First-principles data

At the r2SCAN+rVV10 level, Fe2InPb (#44) (remark: doubtful: it includes the strain energy of another functional's geometry) shows a mixing energy relative to FeIn and FePb in the P6/mmm structure of -25.51 meV per atom.